Simulation summary

Task: estimate the r2SCAN+rVV10 with HSE06 band edges result for Te on Se's site in Zn2TeSe in Cm (site 2a at 0.93 0 0.29, in the growth that favours it most).
Answer: formation energy (EF = Eg/2) -0.07 eV